Computed values

ordered Hf0.25Ti0.75N [Pm-3m]
functional: PBEsol
bulk modulus: 294 GPa